DFT results

LAK on r²SCAN geometries run on amorphous oxide of Ga and Zn in the atomic ratio 1:5, Zn atom (bonded to 4 O; 2.55 Å from the defect) at an O vacancy (charge +2; the missing O was bonded to 4 Zn; nearest metals Zn at 2.1 Å, Zn at 2.4 Å, Zn at 2.6 Å, Zn at 3.0 Å and Ga at 3.2 Å) (remark: such values missed their lab check; a learned potential made the glass; includes a lasting rearrangement of the glass; the sign means little, as η is near 1) finished: electric quadrupole interaction constant C_Q(⁶⁷Zn) = 38.1 MHz